Simulation summary

crystal  symmetry  case  method  remark  result
Mg2CdS3  Cmc21  -  r²SCAN+rVV10  -  modulus of rigidity 19 GPa; tensile modulus 51 GPa
CrGa15Bi8P8  C2  -  r²SCAN+rVV10  -  modulus of rigidity 34 GPa; tensile modulus 86 GPa
Cu2InSe3  Cc  -  r²SCAN+rVV10  -  modulus of rigidity 20 GPa; tensile modulus 54 GPa
Sc3InO6  Ia-3  -  DFT (r2SCAN)  -  density 4.70 g cm⁻³; cohesion energy 6.49 eV/atom
InSb3Se6  P21/m  -  r²SCAN+rVV10  -  density 5.73 g cm⁻³; energy relative to competing phases 11 meV/atom; cohesion energy 3.09 eV/atom
Mg4TeSe2S (100) surface  P-4m2  -  band alignment in G0W0 (on r²SCAN's bands)  -  ionization energy (G0W0) 7.02 eV; EA (G0W0, most stable surface) 3.28 eV
Ta24B6Te47S  Pm  nonmagnetic calculation  r²SCAN+rVV10  -  V/N 26.2 Å^3/atom
Ni7VO16  P-3m1  -  r²SCAN+U+rVV10  -  calculated bandgap energy 0.00 eV
Bi8ReAs7S24  P1  -  r²SCAN+rVV10  -  net spin moment 0.00 μ_B/atom
UPd2Al3  P6/mmm  -  DFT (r2SCAN)  -  E_f -0.72 eV/atom
Mg4Te3S  Pmm2  interstitial Na  r²SCAN+rVV10  may include the filling of a band  interstitial sodium binding energy -0.85 eV; intercalation voltage for one added Na atom -0.85 V
W3GaAl3Ge2  C2  -  DFT (r2SCAN)  -  net spin moment 0.00 μ_B/atom
Sr15In16SnO40  P1  -  r²SCANh  -  E_f -2.29 eV/atom
BaMg6Si2  P4/mmm  -  DFT (r2SCAN)  -  modulus of rigidity 36 GPa; tensile modulus 85 GPa
Cd5OS4  I-4  -  a fit to the RPA's screening (on r²SCAN's bands)  -  inverse screening length 1.23 Å⁻¹
AlSe  R3m  (0001) surface  r²SCAN+rVV10  -  surface energy 0.12 J/m2
Ti2SnO6  P4_2/mnm  -  HSE06 with spin-orbit coupling where it matters, at 300 K  -  electron density-of-states effective mass (HSE06) 1.29 m_0
Zr5Sb3 (0001) surface  P6_3/mcm  -  r²SCAN+rVV10  -  electron work function 3.32 eV
BaZn2O3  Immm  -  hybrid DFT (HSE06)  -  smallest HSE06 direct gap between the first and second conduction bands near the band edge (up to 5 eV) 2.03 eV
Zn2HfO4  C2/m  -  DFT (r2SCAN)  -  E_f -2.50 eV/atom
MgCrTi(PO4)3  R3c  -  r²SCAN+U+rVV10  the magnetic order is undecided  maximum local moment m_max 2.38 Bohr magnetons; saturation magnetisation μ_0M_s 0.16 T; energy change from FM to the most stable non-FM ordering 0.0 meV per magnetic atom
CuNb2CS2  P3m1  -  DFT (r2SCAN)  -  modulus of rigidity 77 GPa; tensile modulus 199 GPa
Y6Se3S2  R-3m  -  DFT (r2SCAN)  -  modulus of rigidity 40 GPa; tensile modulus 102 GPa
Ag2HgSiTeS3  Cm  -  r²SCAN+rVV10  -  V/N 23.7 Å^3/atom